Simulation summary

Compound & Symmetry & Theory & Bulk modulus B_0 [GPa] \\
\hline
WSn₃S₈ & R3̄m, No. 166 & DFT (PBE) & 34 \\